DFT results

HSE06 predicts that a N–Ca defect pair (N(O)–Ca(Hf)) in monoclinic HfO2 (charge +1, spin 1, on the O site with 3 Hf at a mean 2.08 Å, about C1 symmetry, nucleus: O with 4 Hf at 2.13 to 2.28 Å, 2.54 Å from the atom with the most spin) has an isotropic ¹⁷O hyperfine coupling a of -2.42 MHz, an axial ¹⁷O hyperfine coupling b (A∥ = a + 2b) of -1.76 MHz, a quadrupole coupling eQVzz/h of ¹⁷O of -1.10 MHz, a field-gradient asymmetry η of 0.36, a net spin on the atom (in its Voronoi cell) of 0.019 electrons and a net s spin on the atom (in its PAW sphere) of 0.001 electrons.
PBEsol on HSE06 geometries predicts that a Zr–Zr defect pair (Zr(Al)–Zr(Al)) in α-Al2O3 (charge +1, spin 1/2, about D3 symmetry, nucleus: O with 3 Al at 1.85 to 2.00 Å and 1 Zr at 2.02 Å, 2.02 Å from the atom with the most spin, mean of 6 alike) has an isotropic ¹⁷O hyperfine coupling a of -1.54 MHz, an axial ¹⁷O hyperfine coupling b (A∥ = a + 2b) of -2.20 MHz and a net spin on the atom (in its Voronoi cell) of 0.019 electrons.
DD-PBE0 on HSE06 geometries predicts that a Si–N defect pair (Si(Hf)–N(O)) in Hf1 O4 Zr1 (space group Pc) (polar orthorhombic phase, Hf and Zr in alternate (001) planes, charge 0, spin 1/2, on the O site with 2 Hf and 1 Zr at a mean 2.11 Å, about C1 symmetry, nucleus: O with 2 Zr at 2.11 to 2.34 Å and 2 Hf at 2.15 to 2.22 Å, 2.9 Å from the atom with the most spin) (remark: this charge is never the stable one) has an isotropic ¹⁷O hyperfine coupling a of -6.34 MHz, an axial ¹⁷O hyperfine coupling b (A∥ = a + 2b) of -2.92 MHz, a quadrupole coupling eQVzz/h of ¹⁷O of -1.52 MHz and a net spin on the atom (in its Voronoi cell) of 0.017 electrons.